DFT results

compound  space group  system  functional  remark  result
orthorhombic ordered AlP₀.₆Sb₀.₄  No. 44  -  PET-OMAD-S (machine-learned potential)  without LO-TO splitting  highest zone-center phonon frequency 421 cm⁻¹
hcp Ru  No. 194  substitutional iron dopant, 1 in 36  DFT (r2SCAN)  -  substitution energy 0.4 eV
CaMgSbI  R-3m  sheet, 2 layers  HSE12+SOC  -  mean electron effective mass 0.25 electron masses
monoclinic Ir₂SbAsS₂  No. 4  -  PET-OMat-S (machine-learned potential)  -  transverse speed of sound in a polycrystal 2.969 km/s; elastic Debye temperature 375.1 K
WMoGe4  Cmmm  (010) surface, 16.4 Å film  hybrid DFT (HSE06)  -  density of states within about 0.2 eV of the Fermi level 0.256 states/eV per atom
rhombohedral Y₈As₃PS₄  No. 166  neutral vacancy on the sulfur sublattice (site 2 of 2), 32-atom cell  DFT (r2SCAN)  -  density of states within about 0.4 eV of the Fermi level 0.332 states/eV per atom
monoclinic Pd₅Se  No. 12  (010) surface plane, 10.8 Å film  hybrid DFT (HSE06)  doubtful: it includes the strain energy of another functional's geometry  surface energy 1.0 J/m²
cubic Li₂O  No. 225  lithium-site boron, 1 in 32  DFT (r2SCAN)  -  lattice constant a 4.650 Å; mean distance from the doped site to its 4 nearest neighbours 1.989 Å; change in volume per atom 5.137 %
monoclinic Hf₂PdSi₂  No. 12  silicon-site aluminum (next to 5 Hf, 3 Pd and 1 Si), 1 in 12  BEEF-vdW  -  density of states within about 0.4 eV of the Fermi level 0.431 states/eV per atom
LiZn2GaSe4  I-42m  Al substituting for Ga, 1 in 4  DFT (r2SCAN)  -  theoretical widest gap near the Fermi level 2.305 eV; theoretical gap between filled and empty levels 2.305 eV
Ti3Ag3Au  Cmcm  -  DFT (PBEsol)  -  formation energy -0.2 eV per atom
FeW3  Fm-3m  (110) surface, 8.7 Å film  rVV10  -  density of states within about 0.2 eV of the Fermi level 1.040 states/eV per atom; spin polarisation near the Fermi level -0.29 %; largest spin moment on one atom 1.836 μB
CaOBr  -  bromine-site tellurium in a sheet, 1 in 8  DFT (r2SCAN)  -  substitution energy 3.1 eV
InAu2Sb  R-3m  -  DFT (PBEsol)  -  lowest optical phonon at the zone centre (negative if imaginary) 78.98 cm⁻¹
antiperovskite Co₃SnC  No. 221  -  DFT (r2SCAN)  -  density of states within about 0.4 eV of the Fermi level 0.458 states/eV per atom; spin polarisation near the Fermi level -32.93 %; largest spin moment on one atom 1.002 μB
Sr4CaS5  I4/mmm  (100) surface, 8.4 Å film  hybrid DFT (HSE06)  -  theoretical smallest direct gap 3.090 eV